First-principles data

crystal, space group, method, result
Nb4RuAlN2, P-6m2, TM, DOS within ~0.2 eV of EF 0.517 states/eV per atom
BaTaN2, R-3m, r²SCAN+D3(BJ), DOS within ~0.2 eV of EF 0.344 states/eV per atom; average electron speed at the Fermi level 6.105 10⁵ m/s